- double perovskite NiMnIn2O6, transition: Curie: HSE06 fit to orders mean-field TC from exchange constants fitted to HSE06 energies of magnetic configurations 110 K, Weiss temperature θ from exchange constants fitted to HSE06 spin-configuration energies 103 K, magnon bandwidth from HSE06 energy mapping 52 meV, spin stiffness D (HSE06, fit to magnetic orderings) 43 meV Å²
- MgCrF6 (R-3), transition: Curie: HSE06 fit to orders mean-field TC from exchange constants fitted to HSE06 energies of magnetic configurations 2 K, Weiss temperature θ from exchange constants fitted to HSE06 spin-configuration energies 2 K, magnon bandwidth from HSE06 energy mapping 1 meV, spin stiffness D (HSE06, fit to magnetic orderings) 2 meV Å²